ordered Ba0.5Sr0.5Cl2 in R-3m, rhombohedral; BLYP (remark: doubtful: it includes the strain energy of another functional's geometry); formation energy -2.65 eV/atom
(0 1 0) C2CoLa surface in Cc, monoclinic, d_slab = 5.4 Å; DFT-r2SCAN; ionization potential 2.84 eV
(10-10) Bi2Mg6Rh surface in P-62m, hexagonal, d_slab = 7.0 Å; HSE03 (remark: doubtful); work function 3.77 eV
ordered Hf0.5Zr0.5Se0.5Te1.5 in Cm, monoclinic, free-standing 2D crystal, 2-layer; r2SCAN+D3(BJ); work function 4.92 eV
VSn2O6 in C2/m; DFT-PBEsol (remark: doubtful: the gap is so narrow that the bands may be crossed or inverted); computed band gap 0.10 eV
(0 1 0) AcCFN2 surface in P21/m, monoclinic, d_slab = 8.2 Å; DFT-r2SCAN; electron affinity 0.88 eV
Co6Fe4Ni5Pd in P1, triclinic; DFT-PBEsol; formation energy 0.04 eV/atom
Mn2TiSe4 in Cm, (010) surface, 5.2 Å film; DFT-r2SCAN; ionization potential 5.52 eV